First-principles data

At the transition-state theory on rev-vdW-DF2//r2SCAN+rVV10 level, the reaction O-H* + Ru(tmm)(CO)3 → O-Ru(CO)3(tmm·H)* (Ru(tmm)(CO)3 = tricarbonyl(trimethylenemethane)ruthenium) at a full inhibitor layer of aniline (bound by aniline → C6H6N* + H*; 1.4 per nm²), less one molecule per cell, on dried amorphous SiO2 with 1.4 × 10¹⁴ free OH/cm² and strained, exposed surface Si (cell footprint 1.45 nm², gas pressure set to 10 Pa) (remark: not checked against measurements; one patch of a glass that a learned potential made; the product can fall back, so it assumes a further step that takes 1 s; the slab has a lower form; with estimated vibrations) shows a log10 of the net rate per site in s⁻¹, ignoring competing reactions (150 °C) of -7.0, a log10 of the net rate per site in s⁻¹, ignoring competing reactions (250 °C) of -7.3 and a log10 of the net rate per site in s⁻¹, ignoring competing reactions (350 °C) of -8.3.